* TaGaO$_{4}$ (#4): r2SCAN optical dielectric constant calculated with r2SCAN 5.02
* LiSbO$_{2}$ (#15): r2SCAN optical dielectric constant calculated with r2SCAN 3.94
* Ba2BiScO6 (Fm-3m): r2SCAN optical dielectric constant calculated with r2SCAN 4.62
* BeGeV2O8 (P-4): r2SCAN optical dielectric constant calculated with r2SCAN 2.88